With an optimally tuned hybrid (PBE-based), we obtain for SiN2 in Pa-3 a calculated optimally tuned hybrid-functional separation between the lowest direct gap and the fundamental gap of 0.60 eV, a tuned short-range Fock exchange fraction α of 26.2 % and a Wannier spread Ω of the orbital used for tuning of 1.42 Å².

With an optimally tuned hybrid (PBE-based, with a spin-orbit correction), we obtain for Cu3GeP7 in P21/m a calculated optimally tuned hybrid-functional separation between the lowest direct gap and the fundamental gap of 0.14 eV.

Calculations on In6MoO12 in R-3 with an optimally tuned hybrid (PBE-based, with a spin-orbit correction) yield a calculated optimally tuned hybrid-functional separation between the lowest direct gap and the fundamental gap of 0.05 eV.

With an optimally tuned hybrid (PBE-based, with a spin-orbit correction), we obtain for AlSiTe in R-3m a calculated optimally tuned hybrid-functional separation between the lowest direct gap and the fundamental gap of 0.27 eV.

Calculations on Li2TaNbO6 in R3 with an optimally tuned hybrid (PBE-based, with a spin-orbit correction) yield a calculated optimally tuned hybrid-functional separation between the lowest direct gap and the fundamental gap of 0.07 eV.

Calculations on Y3Si6N11 in P4bm with an optimally tuned hybrid (PBE-based, with a spin-orbit correction) yield a calculated optimally tuned hybrid-functional separation between the lowest direct gap and the fundamental gap of 0.02 eV.

Calculations on wolframite-type ScTaO4 in P2/c with an optimally tuned hybrid (PBE-based, with a spin-orbit correction) yield a calculated optimally tuned hybrid-functional separation between the lowest direct gap and the fundamental gap of 0.00 eV.

With an optimally tuned hybrid (PBE-based, with a spin-orbit correction), we obtain for Sr4Ti3O10 in I4/mmm a calculated optimally tuned hybrid-functional separation between the lowest direct gap and the fundamental gap of 0.31 eV.